We ran OFR2 on Rh<sub>4</sub>CuAl<sub>3</sub> (space group Pmmm) (at 3 GPa) and found that its density of states within about 0.2 eV of the Fermi level is 0.421 states/eV per atom.

We ran PBEsol on Hg3HfSe2Br6 (space group P21/c) (+1.12% shear strain between [100] and [010]) (remark: doubtful) and found that its mean electron effective mass is 0.40 electron masses.

We ran PBEsol on VRu<sub>3</sub>O<sub>8</sub> (space group C2/m) (at 5 GPa) and found that its density of states within about 0.4 eV of the Fermi level is 0.601 states/eV per atom.

We ran PET-OMat-S (machine-learned potential) on CoCu2Sn4 (space group C2/m) and found that its volume is 19.2 Å³ per atom.